We ran DFT (PBEsol) on TaPtSi (Cmcm) and found that its E_f is -0.60 eV atom⁻¹.
We ran HSE06 hybrid DFT on In6O (R-3m) and found that its E_f is -0.16 eV atom⁻¹.
When Sn3S5Te (No. 156) is calculated with TM (remark: doubtful: it includes the strain energy of another functional's geometry), the E_f is -0.47 eV atom⁻¹.
We ran revTPSS on SrCu3InS4 (strontium copper indium sulfide) (No. 40) (remark: doubtful: it includes the strain energy of another functional's geometry) and found that its E_f is -0.68 eV atom⁻¹.